Calculated properties

## AlCo4Fe2As (space group P4/mmm), transition: Curie
PBE linear response, Monte Carlo results
Curie temperature from linear response: 1089 K

## YFe2Co3 (space group P6/mmm), transition: Curie
r2SCAN linear response, Monte Carlo results
Curie temperature from linear response: 1912 K

## Ni9H (space group I4/mmm), transition: Curie
PBE linear response, Monte Carlo results
Curie temperature from linear response: 423 K

## BeFe4P (space group I422), transition: Curie
PBE linear response, Monte Carlo results
Curie temperature from linear response: 977 K

## PdFeKF6 (space group F-43m), transition: Curie
r2SCAN+U linear response, Monte Carlo results
Curie temperature from linear response: 520 K

## Ni8Co9Th2 (space group R-3m), transition: Curie
r2SCAN linear response, Monte Carlo results
Curie temperature from linear response: 1390 K

## Fe7As (space group Im-3m), transition: Curie
r2SCAN linear response, Monte Carlo results
Curie temperature from linear response: 1819 K

## BiMn2Sb (space group P-6m2), transition: Curie
PBE linear response, Monte Carlo results
Curie temperature from linear response: 636 K

## Al4Zn4Fe4Zr (space group I4/mmm), transition: Curie
PBE linear response, Monte Carlo results
Curie temperature from linear response: 369 K

## ordered CoSe0.5S1.5 (space group P21), transition: Curie
PBE linear response, Monte Carlo results
Curie temperature from linear response: 359 K

## Cu2MnO3 (space group Cmc21), transition: Curie
PBE linear response, Monte Carlo results
Curie temperature from linear response: 350 K

## RuCoP (space group Pnma), transition: Curie
r2SCAN linear response, Monte Carlo results
Curie temperature from linear response: 527 K

## low-temperature phase manganese bismuthide, transition: Curie
PBE linear response, Monte Carlo results
Curie temperature from linear response: 697 K
measured: Curie temperature 630 K (hexagonal)

## MoFeCl6 (space group R3), transition: Curie
r2SCAN+U linear response, Monte Carlo results
Curie temperature from linear response: 310 K